{"compound": "CaMg3O2S2", "space_group": "#5", "method": "r2SCAN meta-GGA", "mass per unit volume [g/cc]": 2.578, "average nearest-neighbor distance ⟨d_NN⟩ [Å]": 2.122, "lattice parameter a [Å]": 9.526, "lattice parameter b [Å]": 5.744, "cell length c [Å]": 5.841, "conventional unit cell angle β [deg]": 122.6}
{"compound": "Ba2AgAs", "space_group": "#225", "method": "PBE0", "calculated band-gap energy [eV]": 1.01}
{"compound": "K2ZnTe2", "space_group": "#72", "method": "vdW-DF2", "remark": "without LO-TO splitting", "top zone-centre optical mode [cm⁻¹]": 146}
{"compound": "CdSnS2", "space_group": "#12", "system": "-1.2% (001) biaxial strain", "method": "HSE06 hybrid DFT", "calculated band-gap energy [eV]": 0.37}